At the r²SCAN+U+rVV10 level, Rb₂CrCl₄ (dirubidium chromium tetrachloride) (Cmce) shows a net moment of 0.57 μB/atom.
At the r²SCAN+U+rVV10 level, Fe₂TcCl₈ (C2/m) shows a net moment of 0.00 μB/atom.
According to r2SCAN, La3Mg (Pm-3m) has a net moment of 0.00 μB/atom.
According to r²SCAN+U+rVV10, RbCuFeBr₅ (P1) has a net moment of 0.00 μB/atom.
According to r²SCAN+U, Tutton's salt Tl₂Fe(SO₄)₂·6H₂O has a net moment of 0.13 μB/atom.
According to r2SCAN, Cs₂HgZn₃F₁₂ (C2/m) has a net moment of 0.00 μB/atom.
At the r²SCAN+rVV10 level, Rb2Cu2Cl5 (Ima2) shows a net moment of 0.07 μB/atom.
At the r²SCAN+U level, Cu₃Co₉O₁₆ (C222) shows a net moment of 0.00 μB/atom.
According to r²SCAN+U, CsCr₂ThO₈ (P1̄) has a net moment of 0.00 μB/atom.
At the r²SCAN+U level, TlAg₂NiF₈ (P2/m) shows a net moment of 0.00 μB/atom.
At the r²SCAN+U level, KCu4(PO4)3 (P-1) shows a net moment of 0.00 μB/atom.
At the r2SCAN level, BiCr4Se8 (R-3m) shows a net moment of 0.85 μB/atom.
At the r2SCAN level, Ba₂PuTiO₆ (Fm3̄m) shows a net moment of 0.00 μB/atom.
At the r2SCAN level, Na₂LiNpO₄ (P2/m) shows a net moment of 0.25 μB/atom.
At the r2SCAN level, Co3InGe2 (P6/mmm) shows a net moment of 0.00 μB/atom.
According to r2SCAN, La3FeC4 (C2/m) has a net moment of 0.10 μB/atom.
According to r2SCAN, Zr₅Co₂In₄ (Pbam) has a net moment of 0.00 μB/atom.
At the r2SCAN level, CaAg2F5 (Pbcn) shows a net moment of 0.12 μB/atom.
At the r²SCAN+rVV10 level, NaAuNpSe₃ (Cmcm) shows a net moment of 0.50 μB/atom.
At the r²SCAN+U level, Ca₂Cu(PO₄)₂ (C2/m) shows a net moment of 0.00 μB/atom.
According to r2SCAN, Ta4VMn5 (P4/mmm) has a net moment of 0.16 μB/atom.
At the r²SCAN+U+rVV10 level, RbKMnCl₄ (P2₁/m) shows a net moment of 0.00 μB/atom.
At the r2SCAN level, Mn₂FeSe₄ (C2/m) shows a net moment of 0.57 μB/atom.
According to r²SCAN+rVV10, TcIBr₃ (Cc) has a net moment of 0.00 μB/atom.